Calculations on Se2 Tl1 Zr1 (P3̄m1) with r²SCAN+rVV10 yield a calculated energy gap of 0.00 eV.
With r²SCAN, we obtain for B1 Be2 O6 P1 (P2₁) a magnetic moment per atom of 0.00 μ_B/atom.
With r²SCAN, we obtain for a (001)-oriented Ge2 Rh2 Sr1 surface (I4/mmm) a work function of 1.61 eV.
Calculations on a (100)-oriented Ca4 H1 Na1 O4 surface (I4/m) with r²SCAN+rVV10 yield an E_surf of 0.96 J/m^2.
Calculations on SnS:Na,Sb ([Na] = 10^20.1 cm⁻³, [Sb] = 10^19.8 cm⁻³) grown at 420 °C with anion share 1 with VASP (PBEsol with hybrid band edges) (remark: in holes, at the solubility limit) yield a log₁₀ of the upper limit on doping in cm⁻³ of 19.97.
With r²SCAN, we obtain for HfCr2Ga4 (I4/mmm) a ΔE_f of -0.23 eV/atom.
Calculations on garnet-type {Y₁₂}[Al₅Ga₃](Al₇Ga₅)O₄₈ doped with Ce with GGA-PBEsol yield a lattice parameter a of the host crystal of 12.096 Å.
With VASP (HSE06 single points, Freysoldt), we obtain for threefold-coordinated oxygen vacancy adjacent to La in HfO₂ at Δμ(O) = −4.4 eV (remark: Fermi level 2 eV below the conduction edge) a formation energy E_f of 2.77 eV.